DFT results

r2SCAN+rVV10 gives the reaction O-AlBr2* + NH3 → O-AlBr(NH2)* + HBr (co-reactant's ligand exchange; following O-H* + AlBr3 → O-AlBr2* + HBr; the grafted Al is bonded to one O and one OH of the surface) on α-cristobalite SiO2(101) surface with 4.9 single silanol groups/nm² (computational cell spanning 1.63 nm^2) (remark: the saddle covers only part of the step; the saddle may be that of another motion) a Al-N distance at the transition state (a bond that the reaction forms) of 1.79 Å, a H-O distance at the transition state (a bond that the reaction forms) of 0.98 Å, a H-Br distance at the transition state (a bond that the reaction forms) of 1.90 Å, a N-H distance at the transition state (a bond that the reaction breaks) of 2.87 Å, a O-H distance at the transition state (a bond that the reaction breaks) of 1.07 Å and a Al-Br distance at the transition state (a bond that the reaction breaks) of 2.40 Å.